With PBEsol, we obtain for the (110) facet of Pd$_{5}$Fe$_{4}$ (I4/mmm, #139) (11.3 Å film) an electron work function of 4.68 eV.
Calculations on a (10-11) surface slab of AlB$_{2}$ (about 10 Å thick, with In for the outermost Al) with HSE06 (remark: doubtful) yield an electron work function of 3.20 eV.
With HSE06, we obtain for a (110) surface slab of Hf$_{3}$SiN (about 10 Å thick (on the ordered crystal's own axes), with Ti for the outermost Hf) (remark: doubtful) an electron work function of 3.52 eV.
Calculations on the (10-10) facet of AlPdTi (P6$_{3}$/mmc, #194) (3.8 Å film) with HSE06 yield an electron work function of 4.50 eV.